DFT results

Calculations on the GeH4 adsorption complex on clean W(110) (coverage 0.88 per nm², reacted: split into GeH (on W) and 3 × H (on W), 3 Ge-H bonds opened) with vdW-DF2 yield a shortest bond from adsorbate Ge to surface W of 2.58 Å.